First-principles data

compound	space group	system	theory	remark	surface formation energy [J m-2]
Rb2PdF6(111) surface	Fm-3m, No. 225	9.9 Å film	r2SCAN+D3(BJ)-ATM	-	0.19
Y3Co2Sn3(010) surface	C2/m, No. 12	4.3 Å film	AM05	doubtful: it includes the strain energy of another functional's geometry	1.52
Ni2SnSb(11-20) surface	P-6m2, No. 187	9.8 Å film	HSE12s	doubtful: it includes the strain energy of another functional's geometry	1.31
In2BSb3(100) surface	I-4m2, No. 119	6.4 Å film	r2SCAN meta-GGA	-	0.46
K5AuCl4(010) surface	C2/m, No. 12	8.9 Å film	DFT (PBEsol)	-	0.25
Pr2Fe2O3Se2(100) surface	I4/mmm, No. 139	3.9 Å film	DFT (PBEsol)	-	0.71
Sr8N4O(001) surface	F-43m, No. 216	10.8 Å film	DFT-LDA	doubtful: it includes the strain energy of another functional's geometry	0.51
Zr2TiIr2In3(010) surface	Amm2, No. 38	19.3 Å film	MACE-MPA-0 (machine-learned potential)	-	1.56
V4Cr	R-3m	(10-11) surface, 10.3 Å film	DFT-LDA	doubtful: it includes the strain energy of another functional's geometry	3.26
SrB6	Pm-3m	(110) surface, 5.9 Å film	TPSS	doubtful: it includes the strain energy of another functional's geometry	2.79
W4Mo3(11-20) surface	R3m, No. 160	11.1 Å film	r2SCAN+rVV10+SOC	doubtful: it includes the strain energy of another functional's geometry	3.69
InAl4As3Sb2(100) surface	C2, No. 5	4.7 Å film	PET-OMat-S (machine-learned potential)	-	0.97